First-principles data

Compound	Symmetry	Case	Theory	net cell magnetic moment change ΔM for one added I atom [μB]
Ta3SiC2	P63/mmc	interstitial I	r2SCAN meta-GGA	0.00